Calculated properties

At the HSE06-D3(BJ)//r2SCAN+rVV10 level, the etch step CH2F2(g) → CH2 (on 1 Si) + 2 F (each on 1 Si) (CH2F2 breaking its C-F bond) on uncovered 4H-SiC(11-20) (surface unit cell of 1.07 nm²) (remark: not checked against measurements; a lower path may exist; a spin crossing wasn't calculated; its electronic state is in doubt) shows an activation barrier (from the adsorbed state) of 0.67 eV, a transition-state energy (relative to the separated reactants) of 0.10 eV, a reverse barrier of 3.30 eV and an overall barrier (largest rise from any state to a later one) of 0.67 eV. At the ωB97M-V//r2SCAN+rVV10 level, the ligand transfer O* + COF2 → O-COF* + F*, which hands F to a top Si atom (originally bonded to 4 O) on amorphous SiO2 with 1.4 free OH per nm² (1.45 nm² cell) (remark: not checked against measurements; one patch of a glass that a learned potential made; the site is in a strained three-membered ring; the surface is metastable, as it has a lower form) shows an activation barrier (from the adsorbed state) of 1.38 eV, a transition-state energy (relative to the separated reactants) of 1.02 eV, a reverse barrier of 3.24 eV and an overall barrier (largest rise from any state to a later one) of 1.38 eV. At the ωB97M-V//r2SCAN+rVV10 level, the reaction Al(CH3)3(g) + H* → Al(CH3)2* + CH4(g) (exchange with a surface group; the molecule's C atom bonds to the surface group's H atom, and the rest of the molecule stays on the surface) at a surface N atom on H-covered InN(000-1) (H on three top atoms in four, 1.30 nm² cell) (remark: not checked against measurements) shows an activation barrier (from the adsorbed state) of 1.78 eV, a transition-state energy (relative to the separated reactants) of -0.75 eV and a reverse barrier (from the adsorbed products) of 0.66 eV. According to rev-vdW-DF2//r2SCAN+rVV10, the reaction Si-H* + PO(OMe)3 → Si-PO(OMe)2* + MeOH (ligand exchange on a hydrogen-ended surface) on Si(100)-(2×1):H (one H per dimer atom) (1.18 nm² surface cell) (remark: not checked against measurements) has an activation barrier (from the adsorbed state) of 2.51 eV, a transition-state energy (relative to the separated reactants) of 2.02 eV, a reverse barrier (from the adsorbed products) of 2.09 eV and an overall barrier (largest rise from any state to a later one, desorption included) of 2.51 eV. At the rev-vdW-DF2//r2SCAN+rVV10 level, the etch step (*Ge)SiH2(OH) + HF(g) + H2O(g) → *GeH + H2O(g) + SiH2F(OH)(g) (HF breaking the last Si-Ge back bond, with H2O as the proton's relay) on Ge(111), with one H on each top Ge atom (1.25 nm² cell) (remark: r2SCAN+rVV10 missed its lab check on barriers) shows an activation barrier (from the adsorbed state) of 0.90 eV, a transition-state energy (relative to the separated reactants) of -0.02 eV and a reverse barrier (from the adsorbed products) of 1.37 eV. According to RPBE//r2SCAN+rVV10, the etch step (*N)3SiF + HF(g) → (*N)2SiF2 + *NH (HF breaking the Si-N back bond) on β-Si3N4(10-10) with surface group densities of 4.5 nm⁻² for NH2 and 4.5 nm⁻² for NH (1.32 nm² supercell) (remark: r2SCAN+rVV10 missed its lab check on barriers; a higher saddle may lie on the way) has an activation barrier (from the adsorbed state) of 1.87 eV, a transition-state energy (relative to the separated reactants) of 1.27 eV and a reverse barrier of 1.32 eV. At the PBE0-D3(BJ) on r2SCAN+rVV10 geometries level, the reaction Ge-O + NH3 → Ge-NH2 + H-O of one molecule with one Ge-O bond in a-GeO2 (3 typical bonds, averaged) (remark: barely checked against measurements; a learned potential made the glass; probably about 0.2 eV too low, to judge by coupled cluster on molecules; at some sites the attacked bond doesn't fully break; a higher saddle may lie on the way; includes the molecule's move from another atom, where it may react more easily; at some sites a higher saddle may lie on the way) shows an activation barrier (from the molecule's lowest state beside the bond) of 2.04 eV. At the PBE0-D3(BJ) on r2SCAN+rVV10 geometries level, the reaction Se-Se + HCl → Se-Cl + H-Se of one molecule with one Se-Se bond in amorphous GeSe2 (at the bond with the lowest transition state found) (remark: barely checked against measurements; a learned potential made the glass; probably about 0.2 eV too low, to judge by coupled cluster on molecules; the attacked bond doesn't fully break) shows an activation barrier (from the molecule's lowest state beside the bond) of 1.55 eV. According to HSE06-D3(BJ)//r2SCAN+rVV10, the reaction AsH3(g) + Cl* → AsH2* + HCl(g) (exchange with a surface group; the molecule's H atom bonds to the surface group's Cl atom, and the rest of the molecule stays on the surface) at a surface In atom at the trench's edge on otherwise clean InAs(001) with the β2(2×4) reconstruction (neighbouring As atom carrying H, lateral cell area 2.96 nm²) (remark: not checked against measurements; the barrier may be largely the molecule's release from another site) has an activation barrier (from the adsorbed state) of 1.53 eV, a transition-state energy (relative to the separated reactants) of 0.71 eV and a reverse barrier (from the adsorbed products) of 0.94 eV. According to rev-vdW-DF2//r2SCAN+rVV10, the ligand transfer Cl* + SiI(CH3)3 → I* + SiCl(CH3)3, which hands I to a top Cu atom (originally bonded to 3 Cl) on CuCl(110) (1.60 nm² cell) (remark: r2SCAN+rVV10 missed its lab check on barriers; the whole slab distorted, so it may not be the real surface) has an activation barrier (from the adsorbed state) of 1.00 eV, a transition-state energy (relative to the separated reactants) of 0.38 eV, a reverse barrier (from the adsorbed products) of 1.01 eV and an overall barrier (largest rise from any state to a later one, desorption included) of 1.00 eV. At the rev-vdW-DF2//r2SCAN+rVV10 level, the etch step (*N)(*O)2SiF + HF(g) → (*N)(*O)SiF2 + *OH (HF breaking the Si-O back bond) on amorphous Si2N2O with NH2, OH and NH surface densities of 1.7, 3.4 and 3.4 nm⁻², respectively (reactive Si (initial bond lengths to F, O, O, N of 1.59, 1.62, 1.62, 1.70 Å), scission of the 1.62 Å bond, 1.18 nm² supercell) (remark: r2SCAN+rVV10 missed its lab check on barriers; a higher saddle may lie on the way; its edge-sharing tetrahedra may be unusually reactive; one patch of a glass that a learned potential made; one site of one small amorphous model; the surface is metastable, as it has a lower form) shows an activation barrier (from the adsorbed state) of 1.09 eV, a transition-state energy (relative to the separated reactants) of 0.31 eV and a reverse barrier of 0.64 eV. At the ωB97M-V//r2SCAN+rVV10 level, the reaction O-H* + ZnEt2 → O-ZnEt* + C2H6 (first ligand exchange) on hydroxylated hexagonal La2O3(0001), with 10.0 OH per nm² (1.20 nm² cell) (remark: r2SCAN+rVV10 missed its lab check on barriers) shows an activation barrier (from the adsorbed state) of 1.02 eV, a transition-state energy (relative to the separated reactants) of -0.24 eV, a reverse barrier (from the adsorbed products) of 1.72 eV and an overall barrier (largest rise from any state to a later one, desorption included) of 1.02 eV. At the RPBE//r2SCAN+rVV10 level, the reaction O-H* + O-SnCl3* → (O)2SnCl2* + HCl (later ligand exchange; following O-H* + SnCl4 → O-SnCl3* + HCl; the grafted Sn is bonded to one O and one OH of the surface) on hydroxylated (110) face of rutile SnO2 with 4.7 terminal OH and 4.7 bridging OH per nm² (surface cell area 1.29 nm²) (remark: r2SCAN+rVV10 missed its lab check on barriers; sensitive to the slab's thickness) shows an activation barrier of 0.95 eV, a reverse barrier (from the adsorbed products) of 0.21 eV and an overall barrier (largest rise from any state to a later one, desorption included) of 0.95 eV. At the HSE06-D3(BJ)//r2SCAN+rVV10 level, the ligand transfer F* + HCl → Cl* + HF, which hands Cl to a top In atom (originally bonded to 3 O and 3 F) on F-terminated bixbyite In2O3(111) (3.4 F nm⁻²) (surface unit cell of 1.78 nm²) (remark: r2SCAN+rVV10 missed its lab check on barriers; a barrierless path may exist; the reagent may bind far more strongly at the surface's O) shows an activation barrier (from the adsorbed state) of 0.34 eV and an overall barrier (largest rise from any state to a later one, desorption included) of 1.00 eV. According to r2SCAN on r2SCAN+rVV10 geometries, the reaction Si-O + NH3 → Si-NH2 + H-O of one molecule with one Si-O bond in a-ZrSiO4 (at one 1.67 Å bond of the attacked SiO4 unit, selected for low transition-state energy, the leaving O bound to 1 Si and 2 Zr at 98° and 105° from the bond) (remark: barely checked against measurements; a learned potential made the glass; other bonds change too; probably about 0.2 eV too low, to judge by coupled cluster on molecules; the search is unsure in glasses with a metal; includes the molecule's move from another atom, where it may react more easily; a higher saddle may lie on the way) has an activation barrier (from the molecule's lowest state beside the bond) of 1.15 eV. According to r2SCAN+rVV10, the etch step CCl4(g) → C (on 5 W) + 4 Cl (each on 2 W) (CCl4 breaking its C-Cl bond) on bare tetragonal W2N(001), of the β-Mo2N type (surface unit cell of 1.46 nm²) (remark: not checked against measurements; no saddle was found; the surface is metastable, as it has a lower form) has an activation barrier (from the start of the path) of 0.00 eV.